First-principles data

Within PET-MAD-S 1.6+D3(BJ) (machine-learned potential), Na<sub>3</sub>Li<sub>3</sub>Cl<sub>4</sub>I<sub>2</sub> (P2/m, No. 10) (+3% (100) biaxial strain) is found to have an energy relative to the unstrained structure of 6.021 meV atom⁻¹ and a mean in-plane stress σ<sub>∥</sub> (positive = tensile) of 1.362 GPa.
In<sub>3</sub>P<sub>2</sub>As (Imm2, No. 44) was studied in LDA, where its G<sub>Hill</sub> equals 31.87 GPa and its Young's modulus (Voigt–Reuss–Hill average) equals 82.56 GPa.
TaWMoAs<sub>3</sub> (P3m1, No. 156) was studied in PET-OMAD-S (machine-learned potential), where its incompressibility equals 190 GPa.
Within LDA, Fe<sub>3</sub>AlH (Pm-3m, No. 221) (-2.4% uniaxial deformation along [110], cell otherwise fixed) is found to have a net magnetization of 1.12 μB per atom.
Within GGA-PBEsol, In<sub>3</sub>AlP<sub>2</sub>As<sub>2</sub> (Cm, No. 8) (+2% (001) biaxial strain) is found to have a longest In–neighbour distance in the first coordination sphere of 2.663 Å and a strain perpendicular to the (001) plane of -1.804 %.
ordered MgS<sub>0.5</sub>Te<sub>0.5</sub> (P3m1, No. 156) (+1% (0001) biaxial strain) was studied in GGA-PBEsol, where its static dielectric constant ε<sub>0</sub> equals 8.3.
FeMoPBi (P3m1, No. 156) was studied in MACE-MPA-0 (machine-learned potential), where its incompressibility equals 107 GPa.
Within HSE, GeTi3O8 (C2) is found to have a calculated E<sub>g</sub>^dir of 5.242 eV.